Substitutional oxygen on the nitrogen site (site 1 of 2) in HfNb4MoN6 in #146 (1 in 24) was studied in hybrid DFT (HSE06) (remark: doubtful: it includes the strain energy of another functional's geometry), where its energy of substitution equals -1.0 eV.
Within r²SCAN+SOC, SrMg2Rh in #63 is found to have a mean atomic volume of 25 Å3/atom.